DFT results

non-crystalline In-Ga oxide of metal composition In:Ga = 1:1, O atom (bonded to 1 In and 2 Ga; 2.38 Å from the defect) at interstitial H (charge -1; as H on metal; nearest metals Ga at 1.8 Å, In at 1.9 Å, In at 3.0 Å, In at 3.6 Å and In at 3.7 Å) by r2SCAN meta-GGA (remark: not checked against measurements; a learned potential made the glass; usually not the lowest form at this charge; includes a lasting rearrangement of the glass; without the cell's charged background, about 0.2 eV higher per unit of positive charge; with the core hole its sign may differ) → O 1s binding energy shift without final-state effects, relative to the O average in the defect-free film 0.06 eV, O 1s binding energy shift in the initial-state approximation, relative to the same atom without the defect -0.06 eV
amorphous Ga-Zn oxide (Ga:Zn = 2:1), O atom (bonded to 2 Ga and 1 Zn; 2.90 Å from the defect) at interstitial H (charge +1; as a hydroxyl; nearest metals Ga at 2.3 Å, Ga at 2.4 Å, Ga at 2.6 Å, Ga at 3.3 Å and Ga at 3.3 Å) by r2SCAN meta-GGA (remark: not checked against measurements; a learned potential made the glass; without the cell's charged background, about 0.2 eV higher per unit of positive charge; with the core hole its sign may differ) → O 1s binding energy shift without final-state effects, relative to the O average in the defect-free film -0.37 eV, O 1s binding energy shift in the initial-state approximation, relative to the same atom without the defect -0.24 eV
amorphous In-Ga-Zn oxide (In:Ga:Zn = 2:1:1), O atom (bonded to 1 In, 1 Ga and 1 Zn; 3.71 Å from the defect) at an O vacancy holding two H (charge +2; as one H on metal and a hydroxyl; the missing O was bonded to 1 In, 2 Ga and 1 Zn; nearest metals Ga at 1.7 Å, Zn at 2.0 Å, In at 2.2 Å, Ga at 2.9 Å and In at 3.8 Å) by r2SCAN meta-GGA (remark: not checked against measurements; a learned potential made the glass; without the cell's charged background, about 0.2 eV higher per unit of positive charge; with the core hole its sign may differ) → O 1s binding energy shift without final-state effects, relative to the O average in the defect-free film -0.08 eV, O 1s binding energy shift in the initial-state approximation, relative to the same atom without the defect 0.13 eV
amorphous In-Ga-Zn oxide (In:Ga:Zn = 5:1:3), O atom (bonded to 1 In and 2 Zn; to 2 In and 2 Zn without the defect; 2.46 Å from the defect) at an O vacancy with one H 2.4 Å away (charge -1; as H on metal; the missing O was bonded to 2 In, 1 Ga and 1 Zn; the metals nearest to the vacant site are In at 1.5 Å, In at 1.8 Å, Zn at 2.6 Å, Ga at 2.9 Å and Zn at 3.7 Å) by r2SCAN meta-GGA (remark: not checked against measurements; a learned potential made the glass; it may ionize in a larger cell; metals trap two of the electrons, and in HSE06 such forms are almost never as stable as charge +1; without the cell's charged background, about 0.2 eV higher per unit of positive charge; with the core hole its sign may differ) → O 1s binding energy shift without final-state effects, relative to the O average in the defect-free film -0.85 eV, O 1s binding energy shift in the initial-state approximation, relative to the same atom without the defect -0.88 eV
non-crystalline In–Ga–Zn oxide with [In]:[Ga]:[Zn] = 1:1:2, O atom (bonded to 1 In and 3 Zn; 3.26 Å from the defect) at an O vacancy with one H 3.1 Å away (charge -1; as H on metal; the missing O was bonded to 1 In, 1 Ga and 2 Zn; the metals nearest to the vacant site are In at 1.7 Å, In at 2.1 Å, Zn at 2.2 Å, Ga at 2.7 Å and Zn at 3.2 Å) by r2SCAN meta-GGA (remark: not checked against measurements; a learned potential made the glass; metals trap two of the electrons, and in HSE06 such forms are almost never as stable as charge +1; includes a lasting rearrangement of the glass; without the cell's charged background, about 0.2 eV higher per unit of positive charge; with the core hole its sign may differ) → O 1s binding energy shift without final-state effects, relative to the O average in the defect-free film -0.05 eV, O 1s binding energy shift in the initial-state approximation, relative to the same atom without the defect 0.09 eV
non-crystalline In–Ga–Zn oxide with [In]:[Ga]:[Zn] = 1:3:6, O atom (bonded to 5 Zn; 2.90 Å from the defect) at an O vacancy (charge 0; the missing O was bonded to 1 Ga and 3 Zn; nearest metals Zn at 1.5 Å, Ga at 1.6 Å, Zn at 2.0 Å, Zn at 2.7 Å and Zn at 3.5 Å) by r2SCAN meta-GGA (remark: not checked against measurements; a learned potential made the glass; with the core hole its sign may differ) → O 1s binding energy shift without final-state effects, relative to the O average in the defect-free film -0.27 eV, O 1s binding energy shift in the initial-state approximation, relative to the same atom without the defect -0.11 eV
non-crystalline In–Ga–Zn oxide with [In]:[Ga]:[Zn] = 4:1:1, O atom (bonded to 3 In and 1 Ga; 2.49 Å from the defect) at an O vacancy with one H 2.9 Å away (charge -1; as H on metal; the missing O was bonded to 3 In and 1 Zn; the metals nearest to the vacant site are In at 1.9 Å, In at 2.1 Å, Zn at 2.2 Å, In at 2.2 Å and In at 3.6 Å) by r2SCAN meta-GGA (remark: not checked against measurements; a learned potential made the glass; it may ionize in a larger cell; metals trap two of the electrons, and in HSE06 such forms are almost never as stable as charge +1; without the cell's charged background, about 0.2 eV higher per unit of positive charge; with the core hole its sign may differ) → O 1s binding energy shift without final-state effects, relative to the O average in the defect-free film 0.06 eV, O 1s binding energy shift in the initial-state approximation, relative to the same atom without the defect 0.00 eV
amorphous In-Ga oxide (In:Ga = 2:1), O atom (neighbours Ga at 1.84 Å (which has 4 O), In at 2.18 Å (6 O), In at 2.26 Å (5 O); 2.58 Å from the defect) at interstitial H (charge -1; as H on metal; nearest metals Ga at 1.6 Å, In at 2.5 Å, In at 2.8 Å, In at 3.0 Å and Ga at 3.2 Å) by r2SCAN meta-GGA (remark: not checked against measurements; a learned potential made the glass; usually not the lowest form at this charge; without the cell's charged background, about 0.2 eV higher per unit of positive charge; with the core hole its sign may differ) → O 1s binding energy shift without final-state effects, relative to the O average in the defect-free film 0.12 eV, O 1s binding energy shift in the initial-state approximation, relative to the same atom without the defect -0.72 eV